Compound & Space group & System & Theory & Remark & Result \\
\hline
rhombohedral copper aluminum titanium oxide CuAlTi2O6 & R3 & - & AM05+U & - & calculated energy band gap 2.17 eV \\
Si4N4Cl3Br & - & nanosheet & PET-MAD-S 1.6 (machine-learned potential) & - & mean in-plane stiffness (2D Young's modulus) 245.1 N/m \\
trigonal InGa7Te3Se5 & P3m1 & under +3.38% shear between [11-20] and [0001] & PBE+D3(BJ) & doubtful: the gap is so narrow that the bands may be inverted & me* 0.07 m_e \\
tetragonal platinum indium arsenide Pt5InAs & P4/mmm & +3% (100) biaxial strain & PBE & - & calculated energy band gap 0.00 eV \\
gallium mononitride & - & +2% axial strain in the [0001] direction & PBEsol & - & strain energy 4.765 meV/atom; longitudinal stress in uniaxial tension (+) or compression (−) 6.907 GPa \\
tetragonal Li2Be2SiS & P4mm & - & PBE & without LO-TO splitting & highest Γ-point phonon frequency 570 cm⁻¹ \\
B2 thorium monoantimonide & - & - & r2SCAN+D3(BJ)-ATM & - & enthalpy of formation -0.94 eV/atom \\
orthorhombic dipotassium pentaselenide & P212121 & - & PBEsol+D3(BJ) & doubtful: the k-points may have missed a band edge, or a crossing of bands & me* 0.89 m_e \\